Calculated properties

Those unreacted O-H bonds that were held in place (4 per cell) around the step O-H* + SiMe3(NMe2) → O-SiMe3* + HNMe2 on OH-terminated α-cristobalite SiO<sub>2</sub>(101) with 4.9 single Si-OH groups per nm² (in-plane cell area of 1.6 nm²) was studied in finite-field PBEsol (remark: not checked against measurements; each bond is taken as a local mode), where its combined infrared band strength of their stretches prior to the step, for polarisation normal to the surface equals 24 km/mol.

Those unreacted As-H bonds that were held in place (6 per cell) around the step O-H* + MoO2Cl2 → O-MoO2Cl* + HCl on GaAs(110) slab with a single H adsorbed on every top-layer As and a single OH on every top-layer Ga (in-plane cell area of 1.4 nm²) was studied in finite-field PBEsol (remark: not checked against measurements; each bond is taken as a local mode), where its combined infrared band strength of their stretches prior to the step, for polarisation normal to the surface equals 13 km/mol.

Within finite-field PBEsol, those unreacted Ge-H bonds that were held in place (2 per cell) around the step O-H* + MoO2Cl2 → O-MoO2Cl* + HCl on Si0.5Ge0.5(100), with OH on each dimer's Si and H on its Ge, on alternate sides of the row (1.2 nm² cell) (remark: not checked against measurements; one random arrangement of the alloy; each bond is taken as a local mode) is found to have a combined infrared band strength of their stretches prior to the step, for polarisation normal to the surface of 54 km/mol.

Within finite-field PBEsol, those unreacted Si-H bonds that were held in place (6 per cell) around the step Si-H* + HfBr4 → Si-HfBr3* + HBr on Si(100)-(2×1):H with one H bonded to each Si of every dimer (in-plane cell area of 1.2 nm²) (remark: not checked against measurements; each bond is taken as a local mode) is found to have a combined infrared band strength of their stretches prior to the step, for polarisation normal to the surface of 82 km/mol.

Those unreacted O-H bonds that were held in place (4 per cell) around the step O-H* + MoO2Cl2 → O-MoO2Cl* + HCl on hydroxyl-terminated bixbyite In<sub>2</sub>O<sub>3</sub>(111) with 3.4 bridging OH groups per square nanometer (in-plane cell area of 1.8 nm²) was studied in finite-field PBEsol (remark: not checked against measurements; noisy force constants; the product may have lower forms; each bond is taken as a local mode), where its summed IR stretch intensity (after the step, E ⊥ surface) equals 56 km/mol.

Those unreacted Ge-H bonds that were held in place (3 per cell) around the step O-H* + MoO2Cl2 → O-MoO2Cl* + HCl on Ge(100)-(2×1) with 0.5 ML OH and 0.5 ML H (one of each on every dimer, OH all on one side of the row) (in-plane cell area of 1.3 nm²) was studied in finite-field PBEsol (remark: not checked against measurements; the product may have lower forms; each bond is taken as a local mode), where its summed IR stretch intensity (after the step, E ⊥ surface) equals 36 km/mol.